Simulation summary

Within r2SCAN on HSE06 geometries, the Te$_{\mathrm{O}}$ defect in wurtzite ZnO (space group P6$_3$mc, No. 186) (charge +1, spin 1/2, about C1 symmetry, nucleus: O with 4 Zn at 1.94 to 2.00 Å, 3.21 Å from the atom with the most spin) (remark: in a test radical the isotropic part was over 25% off the all-electron value) is found to have an isotropic ¹⁷O hyperfine coupling a of -17.7 MHz and an axial ¹⁷O hyperfine coupling b (A∥ = a + 2b) of -9.85 MHz.